Computed values

r2SCAN+rVV10 predicts that Ba2CuP2 [C2/m, monoclinic] has a formation energy of -1.01 eV atom⁻¹.
DFT (r2SCAN) predicts that Fe5Sn [C2/m] has an occupation n_3d per Fe atom of 6.8, a barycentre of the filled part of the Fe 3d band referenced to the Fermi energy of -2.51 eV, an occupation n_5s per Sn atom of 1.4, a barycentre of the filled part of the Sn 5s band referenced to the Fermi energy of -8.93 eV, an occupation n_5p per Sn atom of 3.3 and a barycentre of the filled part of the Sn 5p band referenced to the Fermi energy of -4.36 eV.
DFT (r2SCAN) predicts that Y3AsO6 [Cmc21] has a c-axis hole effective mass of 1.2 m_e, a m*h,b of 14 m_e and a mh* (∥ a) of 16 m_e.
In experiments on Fe (Fm-3m), the bulk modulus is 127 GPa (fcc, zero-pressure term of linear pressure fit, synchrotron X-ray diffraction). DFT (r2SCAN) gives fcc Fe [Fm-3m] a logarithmic volume derivative of the magnetic moment of 0.42 and a bulk modulus (K) of 173 GPa.
r2SCAN+rVV10 gives C15H16INORu [P-1] an occupation n_2p per C atom of 2.8, an occupied C 2p band centre relative to the VBM of -5.61 eV, an occupation n_2p per O atom of 4.5, an occupied O 2p band centre relative to the VBM of -6.44 eV, an occupation n_5p per I atom of 5.5 and an occupied I 5p band centre relative to the VBM of -1.41 eV.
DFT (r2SCAN) gives Y5P4S [I4/m] a cell volume per atom of 22.6 Å³ per atom.
DFT (r2SCAN) gives GaPd2Sm [Pnma, orthorhombic] a C11 of 135 GPa, a C12 of 108 GPa, a C13 of 90.2 GPa, a C22 of 189 GPa, a C23 of 83.6 GPa and a C33 of 149 GPa.
DFT (r2SCAN) predicts that SrNiPdGa [R3m] has an average atomic basin volume of strontium from Bader analysis of 20.7 Å3, an average atomic basin volume of nickel from Bader analysis of 18.7 Å3, an average atomic basin volume of palladium from Bader analysis of 24.4 Å3 and an average atomic basin volume of gallium from Bader analysis of 19.5 Å3.
DFT (r2SCAN) gives Ba2PPt6Zn [R-3m, rhombohedral] a cell volume per atom of 21.1 Å³ per atom.
DFT (r2SCAN) gives ScAl5 [Cmmm] a spectral width of the hyperbolic regime of 0.00 eV and a mean ε2 over 800–2500 nm (interband only, no Drude term) of 57.
DFT (r2SCAN) gives La3Pd4Ge2Si2 [Immm] a B0 of 105 GPa.
DFT (r2SCAN) gives Co2GaGe2 [P-3m1, trigonal] a ħω_p of 3.97 eV, a root mean square (RMS) electron velocity on the Fermi surface of 5.24 ×10⁵ m/s, a bulk resistivity × electron mean free path of 16.7 ×10⁻¹⁶ Ω m², a minimum plasma energy ħω_p of 2.98 eV, a Drude plasma energy (maximum over directions) of 4.38 eV and a ρ0λ along the best axis of 13.7 ×10⁻¹⁶ Ω m².
DFT (r2SCAN) gives calcium thiosilicate [P21/m, monoclinic] a ΔE_hull of 49 meV/atom, a crystal binding energy relative to isolated atoms of 4.67 eV atom⁻¹ and a volumetric mass density of 2.52 g/cm³.
DFT (r2SCAN) gives Ca2Ga4GeZn3 [P-4m2, tetragonal] a Ge quadrupolar coupling constant CQ (absolute value) of 27.9 MHz and a max. NQR freq. (Ge) of 4.65 MHz.
DFT (r2SCAN) predicts that PuTc2Ge2C [P4/mmm] has a 400–700 nm absorption cross section per volume of a sphere in water in the small-particle limit of 13 μm²/μm³ and a 700–1350 nm absorption cross section per volume of a sphere in water in the small-particle limit of 4.6 μm²/μm³.
DFT (r2SCAN) gives CrRh6Cu [P4/mmm] a C11 of 354 GPa, a C12 of 187 GPa, a C13 of 184 GPa, a C33 of 354 GPa, a C44 of 160 GPa and a C66 of 169 GPa.